Q: What does r2SCAN+D3(BJ) give for ZrTiSnSe6 (P3m1, trigonal)?
A: The volume is 24.6 Å³/atom.

Task: estimate the r2SCAN+D3(BJ) result for CH2N4 (P1, triclinic) (at 6 GPa).
Answer: volume 8.2 Å³/atom

Task: estimate the PET-MAD-S 1.6 (machine-learned potential) result for FrRb2TaO4 (I-42m, tetragonal) ((001) plane strained biaxially by +1%).
Answer: volume 24.1 Å³/atom

Task: estimate the HISS result for Rb2TlGaSe6 (Cm, monoclinic).
Answer: volume 30.4 Å³/atom